DFT (r2SCAN) predicts that orthorhombic MoTi2HfSi4 (Pmmm) has an atomic volume of 15.1 Å³/atom. DFT (PBE) gives hexagonal PdCo3 (P-6m2) a unit-cell parameter a of 2.607 angstrom, a c-axis length of 8.269 angstrom, a density ρ of 9.660 g/cm3 and an average nearest-neighbor distance ⟨dNN⟩ of 2.493 angstrom. DFT (r2SCAN) gives tetragonal In3Ca2As3 (P4mm) a calculated Eg of 0.00 eV. DFT (r2SCAN) predicts that Cs2HfMgBr6 (P-3m1) has a me* of 1.13 m_0.